PBEsol on HSE06 geometries gives a Fe_Ga center in wurtzite GaN in P63mc (charge -1, spin 2, about Cs symmetry, nucleus: Ga with 4 N at 1.90 to 1.96 Å, 3.18 Å from the atom with the most spin, mean of 2 alike) (remark: not a gapped ground state in this method) a ⁶⁹Ga quadrupole coupling constant of -11.6 MHz and a Voronoi spin population of the atom of 0.010 electrons.